Computed values

Calculations on Pd3Si in P42/n, no. 86 with r2SCAN meta-GGA yield a density of 10.06 g/cm³, an energy above competing phases of 39 meV/atom, a cohesive energy of 4.81 eV/atom and a states at Fermi level of 0.32 per eV per atom. In the lab, Pd3Si (cementite (D011), Pnma) shows a density of 10.12 g/cm³ (calculated from X-ray cell).
With r2SCAN meta-GGA, we obtain for 3R-AgRhO2 a volume of 12.8 Å³/atom.
With r2SCAN+U, we obtain for ZnMn3O4 in I-42m, no. 121 a net magnetic moment of 0.00 μB/atom.
With r2SCAN+U, we obtain for SrFeSi2O6 in I4/m, no. 87 a formation energy of -2.84 eV/atom.